Nb10Ga3Sn3 (P1), neutral gallium vacancy (next to 2 Ga and 8 Nb), 32-atom cell / DFT-r2SCAN / average nearest-neighbor outward relaxation at the defect site: -0.072 Å / maximum displacement of a host atom from its unrelaxed position: 0.119 Å
platinum diselenide, selenium-site chlorine in a sheet, 4.17% Cl / GFN1-xTB (tight binding) / theoretical maximum gap around the Fermi energy: 0.720 eV / theoretical energy gap between occupied and unoccupied states: 0.000 eV
Ti2InN (R3m) / SOGGA / near-Fermi-level density of states (DOS, window half-width ≈ 0.4 eV): 0.526 states/eV per atom
CaTaNO2 (I4/mcm) / HSEsol / average electron effective mass: 0.35 m_0
Cu4MnSi2S7 (P1), neutral sulfur vacancy (site 4 of 4), 28-atom cell / HLE17 / M_tot per cell: 9.991 μB / largest atomic spin magnetic moment: 4.499 μB
Pb3Se2S (Cmcm) / DFT-r2SCAN / θD from the mean sound velocity: 193.1 K
ilmenite zinc metastannate, zinc-site sodium, 1 in 8 / BEEF-vdW / M_tot per cell: 0.999 μB / largest atomic spin magnetic moment: 0.043 μB
Pt2SSe3, neutral selenium vacancy (site 6 of 6) in a sheet, 36-atom cell / DFT-HSE06 / theoretical maximum gap around the Fermi energy: 0.993 eV / theoretical energy gap between occupied and unoccupied states: 0.993 eV
La3Sb2S (P-3m1) / PET-OMat-S (machine-learned potential) / average volume per atom: 31.7 A^3/atom
Y2Ni2Cu3 (C2/m) / HISS / theoretical energy gap: 0.00 eV
zinc germanium arsenide (P-4m2) / N12 / near-Fermi-level density of states (DOS, window half-width ≈ 0.4 eV): 0.083 states/eV per atom
(010) Ag3Zn3Al2 surface (C2/m), 9.1 Å film / DFT-r2SCAN / near-Fermi-level density of states (DOS, window half-width ≈ 0.2 eV): 0.335 states/eV per atom